Calculated properties

* Fe$_{3}$Ge (space group #225), Ni dopant on a Fe site (next to 4 Fe and 4 Ge), on 1 of 24 sublattice sites: r²SCAN+rVV10 electronic DOS in a window of about ±0.4 eV centered on the Fermi energy 0.697 states/eV per atom, near-E$_{F}$ spin polarization -44.74 %, total spin magnetic moment of the cell 55.22 μ_B, largest local spin magnetic moment μ$_{spin}$ 2.744 μ_B
* ordered TaSi$_{1.5}$Ge$_{0.5}$ (space group #38): r²SCAN density 9.634 g/cm³, mean distance to the closest neighbouring atom 2.693 Å, a 4.664 Å, lattice parameter b 4.665 Å, c lattice constant 8.219 Å, average distance d$_{avg}$ from Ge to the 10 nearest atoms 2.715 Å
* WCl3Br (space group Immm): r²SCAN+D3(BJ) a 6.606 Å, lattice parameter b 8.002 Å, c lattice constant 9.234 Å
* Au$_{5}$Ca$_{4}$Si$_{3}$ (space group #8), neutral missing Au atom (site 3 of 5), 36-atom cell, chemical potentials of the pure elements: PBEsol defect formation enthalpy ΔH$_{f}$ 1.61 eV
* LaBaNO (space group #160): PBEsol hole conductivity effective mass (directional harmonic mean) 1.065 m_0
* CdCa$_{2}$Sb$_{2}$ (space group #62), (010) face, 6.9 Å slab: HISS+SOC theoretical VBM–CBM gap 0.72 eV
* SnSrTeO$_{6}$ (space group #149), (11-20) face, 10.7 Å slab: HISS+SOC conduction band minimum below the vacuum level 4.20 eV
* CoTiSi (space group #189), Bi dopant on a Co site, on 1 of 9 sublattice sites: PBEsol substitution energy E$_{sub}$ 3.82 eV